DFT results

Task: estimate the DFT-HSE06 result for Mn2SnF6 (No. 162).
Answer: maximum spin magnetic moment on a single atom 4.471 Bohr magnetons

Task: estimate the DFT-HSE06 result for Nd2Fe2O3Se2 (I4/mmm).
Answer: maximum spin magnetic moment on a single atom 3.284 Bohr magnetons

Task: estimate the BEEF-vdW result for Cr2TiO4 (No. 15).
Answer: maximum spin magnetic moment on a single atom 3.399 Bohr magnetons

Q: What does HISS give for V4O2HF7 (No. 1)?
A: The maximum spin magnetic moment on a single atom is 1.597 Bohr magnetons.

Q: What does r2SCAN+D3(BJ) give for a H2V2O5(100) slab (No. 12) (6.0 Å film)?
A: The maximum spin magnetic moment on a single atom is 0.847 Bohr magnetons.

Q: What does DFT-PBEsol give for a TiMn2O6(10-10) slab (No. 162) (12.4 Å film) (remark: not the ground state)?
A: The maximum spin magnetic moment on a single atom is 2.428 Bohr magnetons.

Task: estimate the DFT-HSE06 result for a TiFeIrGa(110) slab (No. 216) (4.2 Å film) (remark: doubtful).
Answer: maximum spin magnetic moment on a single atom 2.890 Bohr magnetons

Task: estimate the HSE12s result for Mn2CoO6 (No. 12) (remark: not the ground state).
Answer: maximum spin magnetic moment on a single atom 2.918 Bohr magnetons